| Compound | Case | Functional | Remark | Result |
|---|---|---|---|---|
| freestanding (001)-oriented antipolar Pbca HfO2 thin film with a thickness of 6 cation layers | H2O adsorbed on both surfaces at 5 per 52 Å² each, indexed to lattice parameters 10.0, 5.2 and 5.0 Å | r2SCAN+rVV10 | not checked against measurements | d_1,2 (cation layers numbered from the surface, mean of both surfaces) 2.331 Å; d_2,3 (cation layers numbered from the surface, mean of both surfaces) 2.556 Å; d_3,4 (cation layers numbered from the surface, mean of both surfaces) 2.531 Å |
| isolated slab with 6 metal-atom layers built from bulk ferroelectric Pca21 Hf0.5Zr0.5O2 in the (100) orientation | clean slab, biaxial strain of -1.5%, polar axis along c, alternating Hf/Zr layers | r2SCAN+rVV10 | not checked against measurements | interplanar spacing of cation planes 1 and 2, indexed from the surface the polarization points toward 2.685 Å; interplanar spacing of cation planes 2 and 3, indexed from the surface the polarization points toward 2.672 Å; interplanar spacing of cation planes 3 and 4, indexed from the surface the polarization points toward 2.664 Å; interplanar spacing of cation planes 4 and 5, indexed from the surface the polarization points toward 2.673 Å; interplanar spacing of cation planes 5 and 6, indexed from the surface the polarization points toward 2.696 Å |
| vacuum-separated ZrO2 (001) slab containing 8 cation layers and constructed from the monoclinic structure (space group P21/c) | 27 Å² surface cell, 2 H2O added to each of the top and bottom faces | r2SCAN+rVV10 | not checked against measurements | d_1,2 (cation layers numbered from the surface, mean of both surfaces) 2.638 Å; d_2,3 (cation layers numbered from the surface, mean of both surfaces) 2.613 Å; d_3,4 (cation layers numbered from the surface, mean of both surfaces) 2.613 Å; d_4,5 (cation layers numbered from the surface, mean of both surfaces) 2.611 Å |
| a free-standing (110) film of 6 cation layers cut from rutile (P42/mnm) TiO2 | 2×1 cell, bare | r2SCAN+rVV10 | not checked against measurements | d_1,2 (cation layers numbered from the surface, mean of both surfaces) 3.251 Å; d_2,3 (cation layers numbered from the surface, mean of both surfaces) 3.322 Å; d_3,4 (cation layers numbered from the surface, mean of both surfaces) 3.233 Å |